crystal; space group; functional; result
Y3AgGa2; P4/mmm; r2SCAN meta-GGA; "closest Y–Ga contact distance 3.07 Å; closest Y–Ag contact distance 3.13 Å"
C6H15NO8; P21; HSE06 hybrid DFT; "calculated smallest direct gap 6.47 eV; calculated band gap in the presence of spin-orbit coupling 6.35 eV"
Y5Sc4In4; I4/m, no. 87; r2SCAN meta-GGA; cell volume per atom 27.4 Å³/atom
BaAl2Si2; I4/mmm, no. 139; r2SCAN meta-GGA; "zz component of the Ba electric-field-gradient tensor in its principal axis system -0.83 ×10²¹ V/m²; η_Q(Ba) 0.00; abs(C_Q) for Ba 4.76 MHz; max. NQR freq. (Ba) 2.38 MHz; zz component of the Al electric-field-gradient tensor in its principal axis system -0.99 ×10²¹ V/m²; η_Q(Al) 0.00"
Ca2Pd2Pt; C2/c, no. 15; r2SCAN meta-GGA; "closest Pd–Pt contact distance 2.67 Å; closest Ca–Pd contact distance 2.90 Å"
LaCoTcO6; P312, no. 149; HSE06 hybrid DFT; largest unsigned sphere-projected magnetic moment among technetium sites 0.56 Bohr magnetons
Ni4InSe8; F-43m, no. 216; r2SCAN meta-GGA; formation enthalpy -0.34 eV/atom
Ti2(PO4)2(SeO4); Cc, no. 9; r2SCAN meta-GGA; energy spacing of the two uppermost valence bands 0.04 eV
Pd5Zn; Cmmm, no. 65; r2SCAN meta-GGA; "real part of the dielectric function at 633 nm -14; imaginary part of the relative permittivity at 633 nm 18"
NiCu2Zn3; P4/mmm, no. 123; r2SCAN meta-GGA; "closest Ni–Zn contact distance 2.48 Å; closest Cu–Zn contact distance 2.56 Å"
La3Ni; Pnma; r2SCAN meta-GGA; "Curie point T_c 9.6 K; T_ord (mean field) 12 K; paramagnetic Curie–Weiss temperature 12 K; energy width of the spin-wave spectrum 75 meV"
Bi2Cu5B4O14; P-1, no. 2; r2SCAN meta-GGA; "hole mass 34° off the (010) normal 2.5 m0; hole effective mass at 35 degrees from the direction perpendicular to the bc plane 12 m0; effective mass of holes at 46° to the b-axis 21 m0"